[LAK on r2SCAN geometries] amorphous InGaZnO4 of low density (5.53 g/cm³), Zn atom (bonded to 3 O; to 4 O without the defect; 1.92 Å from the defect) at an O vacancy (charge 0; the missing O was bonded to 2 Ga and 2 Zn; nearest metals Ga at 1.2 Å, Zn at 1.8 Å, Zn at 1.9 Å, Ga at 2.6 Å and Ga at 2.9 Å) (remark: such values missed their lab check; a learned potential made the glass): ⁶⁷Zn quadrupolar coupling constant C_Q = -12.1 MHz